DFT results

GaAs, As_{Ga}-Be_{Ga}, charge 0, spin 1/2, about Cs symmetry, nucleus: As with 3 Ga at 2.46 to 2.47 Å and 1 As at 2.58 Å, with the most spin / DD-PBE0 on HSE06 geometries (remark: the isotropic part lacks core polarization) / isotropic ⁷⁵As hyperfine coupling a 219 MHz / axial ⁷⁵As hyperfine coupling b (A∥ = a + 2b) 61.5 MHz